Within PBEsol ΔSCF on r2SCAN+rVV10 geometries, a surface Si atom (bonded to 3 Si, and to S of the adsorbate; 0.4 Å below the adsorbate-free surface's top heavy atom; one of 2 alike) beside intact adsorbed SF4 on bare Si(100) p(2×2) surface with tilted dimers (areal coverage of 0.85 per square nanometer) (remark: its lab check passed, but had no case like this; at best metastable, as a reacted form is lower) is found to have a Si 2p3/2 core ionization energy (relative to the vacuum level of the surface with no adsorbate, calibrated using one experimental peak) of 104.32 eV and a XPS chemical shift of Si 2p3/2 from the substrate component of -0.02 eV.

A Si atom (in C4H13N2Si; bonded to H and 2 N, and to O of the surface) of the adsorbed product of the step O-H* + SiH(NMe2)3 → O-SiH(NMe2)2* + HNMe2 on α-cristobalite SiO2 (101) with silanol number αOH = 4.9 nm⁻² (single silanols) (areal coverage of 0.61 per square nanometer) was studied in PBEsol ΔSCF on r2SCAN+rVV10 geometries (remark: its lab check passed, but had no case like this; the product may have lower forms), where its Si 2p3/2 core ionization energy (relative to the vacuum level of the surface with no adsorbate, calibrated using one experimental peak) equals 107.17 eV and its XPS chemical shift of Si 2p3/2 from the substrate component equals -1.24 eV.

Within PBEsol ΔSCF on r2SCAN+rVV10 geometries, a surface Si atom (bonded to 3 Co and 2 Si, and to Cl of the adsorbate; level with the adsorbate-free surface's top heavy atom) beside reacted SiMeCl3 (split into CH3Cl2Si (on Co and Si) and Cl (on Co and Si)) on CoSi2(111) (bare, Si-Co-Si termination) (areal coverage of 0.91 per square nanometer) (remark: its lab check passed, but had no case like this; other products may be lower) is found to have a Si 2p3/2 binding energy (referenced to the Fermi level, calibrated to one measured line) of 99.74 eV and a XPS chemical shift of Si 2p3/2 from the substrate component of 0.17 eV.